First-principles data

Formula, Symmetry, Case, Theory, Remark, Result
oxygen vacancy near the interface of (0001)-oriented GaN with Al2O3, -, "0.8 Å into the amorphous Al2O3 from interface 1, the Ga face, (0001), of GaN against Al2O3, total charge +2, reaction: H in the O vacancy + H on a nearby anion → the vacancy + H2", HISS + transition-state theory with a kT/h prefactor, one path at one site in one model; not checked against measurements, "log10 kf (kf in s⁻¹, ZPE-corrected) at 125 °C -8.5; log10 kf (kf in s⁻¹, ZPE-corrected) at 400 °C 0.5; base-10 logarithm of the reverse rate constant (s⁻¹) including zero-point energy at 125 °C 5.8; base-10 logarithm of the reverse rate constant (s⁻¹) including zero-point energy at 400 °C 8.9"
CH3NH(a) → CH3N(a) + H(a) on CoAl(110)-Al/Co, -, -, rev-vdW-DF2, not checked against measurements, "reaction energy E_rxn, non-interacting separate adsorbates -0.80 eV"
bare Co(0001), -, "surface Co atom (bonded to 9 Co, and to Cl and Mo of the adsorbate; 0.1 Å above the adsorbate-free surface's top heavy atom; one of 4 alike) beside intact adsorbed MoCl5, coverage 1.19 per nm²", RPBE ΔSCF on r²SCAN+rVV10 geometries, "its lab check passed, but had no case like this; at best metastable, as a reacted form is lower; about the mean of a spin-split line", Co 2p3/2 relative binding energy (substrate line set to zero) -0.18 eV
reaction 14/3 WSi2(s) + W((CH3)3CN)2(N(CH3)2)2(g) → Si3N4(s) + 19/3 SiC(s) + 17/3 WC(s) + 15 H2(g), -, -, optB88-vdW//rev-vdW-DF2, "this method missed its lab check, putting depositions too far uphill", "ΔE_elec of reaction -6.27 eV; ΔrG at 200 °C, pi = 1 bar for every gas -16.49 eV; ΔrG at 300 °C, pi = 1 bar for every gas -17.93 eV; ΔrG at 400 °C, pi = 1 bar for every gas -19.39 eV"
HfO2 (polar orthorhombic Pca2₁) doped with Al on 6.25% of the cation sublattice and charge-balanced by vacancies on 1.56% of O sites, -, "(111) film at -2% biaxial strain, one quasi-random Hf30Al2O63 cell, single domain, axis 1 the long one and 3 along the polarization as counted from fluorite", DFT-LDA, not checked against measurements; the polar phase is strongly distorted, "clamped-film piezoelectric coefficient d33,f along the film normal 5.01 pm/V"
rutile germanium oxide, -, Zr_Ge defect, DD-RSH-CAM, -, "zero-phonon transition energy for electron capture by the q = +1 defect 4.34 eV; Franck-Condon shift dFC for capture of an electron by a center of charge +1 1.53 eV; ⟨ħω⟩ (e⁻ capture, initial q = +1) 59 meV; Huang–Rhys factor S (lower bound, electron capture, q = +1) 25.8; classical electron capture barrier ΔEb (initial charge +1) 1.28 eV; peak emission energy Eem for electron capture at charge +1 (if radiative) 2.80 eV"
the reaction TaH2Cp2* → TaHCp2* + H* on Si-terminated TaSi2(10-12), -, -, r²SCAN+rVV10//rev-vdW-DF2, this method puts whole depositions too far uphill, "reaction energy E_rxn, non-interacting separate adsorbates 0.08 eV"
HfO2 (polar orthorhombic Pca2₁) doped with Pb on 3.12% of the cation sublattice and charge-balanced by vacancies on 1.56% of O sites, -, "stress-free, one quasi-random Hf31PbO63 cell, uniform polarization reversal through the tetragonal structure", HSE06 on r²SCAN+rVV10 geometries, "not checked against measurements; the tetragonal structure is no minimum here, so the path may pass by others", polarization switching barrier 78.1 meV per formula unit
La2Ni2Zn, Immm, "r2SCAN structure, axes a < b < c", LAK, -, average Fermi velocity 3.81 ×10⁵ m/s
beta-silicon nitride, -, "Ag_Si defect, net spin 3 μB at charge 0 and 2 μB at charge -1", DD-r²SCAN, such values missed their lab check, "vertical emission energy for radiative electron capture at charge state 0 4.79 eV; E_abs for electron photoemission to the conduction band from q = -1 (vertical) 6.15 eV; vertical optical emission energy, defect to valence band, charge -1 before capture 0.80 eV; optical ionization energy (vertical) for hole detrapping from charge 0 2.16 eV"
LaOsGe3, I4mm, r2SCAN structure, LAK + Boltzmann transport with a constant mean free path, the same calculation in r2SCAN missed its lab check, apparent carrier concentration from the magnitude of the mean Hall coefficient at 295 K 9.93 ×10²² cm⁻³; Hall mobility at 295 K divided by the mean free path in nm 0.319 cm²/Vs
bare Ru(0001) surface, -, "tricarbonyl(1,3-cyclohexadiene)ruthenium adsorbed on a full inhibitor layer of pyridine (bound by pyridine → pyridine*; 2.5 per nm²), 1.57 nm² cell", transition-state theory on r²SCAN+rVV10, not checked against measurements; it binds more strongly between the inhibitors; with estimated vibrations, Arrhenius activation energy for molecular desorption (250 °C) 0.61 eV; log10(A_des / s⁻¹) for molecular desorption at 250 °C 18.1; log10 of the first-order rate constant for molecular desorption in s⁻¹ at 150 °C 10.8; log10 of the first-order rate constant for molecular desorption in s⁻¹ at 250 °C 12.2